DFT results

Within r2SCAN+rVV10, the reaction Al* + 3 F* + 3 SiI4(g) → Al vacancy + AlI3(g) + 3 SiFI3(g) at a top Al atom (originally bonded to 5 F) on amorphous-phase AlF₃ (lateral cell area of 1.39 nm²) (remark: this method missed its lab check on which materials etch; one site of one small amorphous model) is found to have an overall ΔE per removed atom of 3.63 eV.
Within HSE06-D3(BJ)//r2SCAN+rVV10, the reaction Al* + 3 F* + C2H6(g) → Al vacancy + AlF2(C2H5)(g) + HF(g) at a top Al atom (originally bonded to 3 F and 3 O) on fluorinated α-phase Al₂O₃(0001) with 10.2 F per square nanometre (restructured surface, 1.37 nm² supercell) (remark: r2SCAN+rVV10 missed its lab check on which materials etch; the starting site has a lower form; the surface has many rebuilt forms, and lower ones may exist) is found to have an overall ΔE per removed atom of 6.27 eV.
Within rev-vdW-DF2//r2SCAN+rVV10, the reaction Hf* + 4 F* + 3 SiCl4(g) → HfFCl3(g) + 3 SiFCl3(g) at the added Hf atom (originally bonded to 6 F) on HfF₄ (100) with one HfF₄ unit added (lateral cell area of 1.52 nm²) (remark: r2SCAN+rVV10 missed its lab check on which materials etch) is found to have an overall ΔE per removed atom of 0.58 eV.